Calculated properties

formula, method, remark, high-frequency dielectric constant, relative permittivity ε_r (static)
amorphous 67HfO2–27SiO2–6ZrO2 (mol%), r²SCAN+rVV10, a learned potential made the glass, 3.70, 14.0
amorphous Si0.59Al0.41O0.77N0.683, r²SCAN+rVV10, a learned potential made the glass, 3.29, 8.11